Computed values

## potassium scandium chromium sulfide (K3ScCr2S6) (space group C2/m, no. 12)
DFT-r2SCAN results
NN Cr–S separation: 2.47 angstrom
NN Sc–S separation: 2.59 angstrom
NN K–S separation: 3.06 angstrom

## sodium lead scandium fluoride (NaPbScF6) (space group P-31c, no. 163)
DFT-r2SCAN results
NN Sc–F separation: 2.02 angstrom
NN Na–F separation: 2.27 angstrom
NN Pb–F separation: 2.48 angstrom